Zr8Nb [I4/mmm]
functional: BEEF-vdW
remark: doubtful: it includes the strain energy of another functional's geometry
heat of formation: 0.08 eV atom⁻¹